tetragonal LuZrSb(100) [I4/mmm], 4.3 Å thick layer | PET-OMat-S (machine-learned potential) | E_surf: 1.2 J/m2
ZrRuP [P31m] | GGA-PBE | lattice parameter a: 6.472 Å | cell length c: 3.812 Å
orthorhombic ordered Hf0.5Ti0.5Si(010) [Pmc21], 5.1 Å thick layer | GGA-PBE | work function φ: 4.1 eV
monoclinic ordered Sb2Se1.5Te1.5(010) [C2/m], 4.2 Å thick layer | HSE | EA: 3.5 eV
rhombohedral ordered InTe0.5Se0.5 [R3m], antimony replacing selenium, 1-in-7 replacement | PBE+D3(BJ) | lattice parameter a: 4.218 Å | cell length c: 25.34 Å | mean dopant-site bond length (CN = 3): 2.824 Å | relative variation of the volume per atom: 0.647 %
orthorhombic MnFe3Co2Ni10 [Pmm2], small pair separation | SevenNet-0 (machine-learned potential) (remark: doubtful: the cells may differ in a second way, such as a distortion that only some of them made, so their differences needn't come from the stated change) | pair interaction energy E_int (negative values indicate attraction): -0.228 eV
trigonal zirconium ditelluride [P-3m1], 2D sheet, 1 monolayer | DFT-LDA (remark: doubtful: it includes the strain energy of another functional's geometry) | formation energy per atom: -0.8 eV per atom
orthorhombic TaVO5 [Pnma], tungsten replacing vanadium, 1-in-4 replacement | GGA-PBEsol (remark: doubtful) | total spin moment per cell: 0.493 μB | largest atomic spin magnetic moment: 0.153 μB
tetragonal Zr2N [P42/mnm] | DFT-LDA | electronic density of states near the Fermi level (within about 0.4 eV): 0.522 states/eV per atom
ordered In0.125Ga0.875Se, 2D sheet | GGA-PBEsol | formation energy per atom: -0.5 eV per atom
hexagonal titanium arsenide [P63/mmc], tantalum replacing titanium, 1-in-16 replacement | RPBE | electronic density of states near the Fermi level (within about 0.4 eV): 0.537 states/eV per atom
NaSr2LaTi4O12 [P-42m], neutral Ti-on-Sr antisite (20-fold site), 40-atom cell | GGA-PBE | average nearest-neighbor outward relaxation at the defect site: -0.067 Å | greatest distance moved by any host atom: 0.657 Å